Simulation summary

Task: estimate the r2SCAN+rVV10 result for Bi2I4O13 (P212121, #19).
Answer: ρ 6.44 g/cc, decomposition energy ΔEd (compound minus competing phases) -2 meV per atom and cohesive energy per atom 3.20 eV per atom

Q: What does r2SCAN+rVV10 give for LiCaSb (Pnma, #62)?
A: The ρ is 3.85 g/cc, the decomposition energy ΔEd (compound minus competing phases) is -89 meV per atom and the cohesive energy per atom is 3.32 eV per atom.

Task: estimate the r2SCAN+rVV10 result for KAlF4 (P21/m, #11).
Answer: ρ 2.95 g/cc, decomposition energy ΔEd (compound minus competing phases) -2 meV per atom and cohesive energy per atom 5.06 eV per atom

Task: estimate the r2SCAN result for Sr2La2O5 (Cmce, #64).
Answer: ρ 6.17 g/cc, decomposition energy ΔEd (compound minus competing phases) 60 meV per atom and cohesive energy per atom 6.16 eV per atom

Task: estimate the r2SCAN result for Li5Bi (R-3m, #166).
Answer: ρ 3.47 g/cc, decomposition energy ΔEd (compound minus competing phases) 67 meV per atom, cohesive energy per atom 2.05 eV per atom and N(EF) 0.15 per eV per atom

Q: What does r2SCAN+rVV10 give for ordered PbTe0.5Se0.5 (R-3m, #166)?
A: The ρ is 8.20 g/cc, the decomposition energy ΔEd (compound minus competing phases) is 8 meV per atom and the cohesive energy per atom is 3.42 eV per atom.

Q: What does r2SCAN give for Ag16Cd7Ge8TcTe8Se24 (Cm, #8)?
A: The ρ is 5.72 g/cc, the decomposition energy ΔEd (compound minus competing phases) is 62 meV per atom and the cohesive energy per atom is 2.93 eV per atom.

Task: estimate the r2SCAN+U result for PbMg7(CO3)8 (R-3, #148) (treated as non-magnetic).
Answer: ρ 3.58 g/cc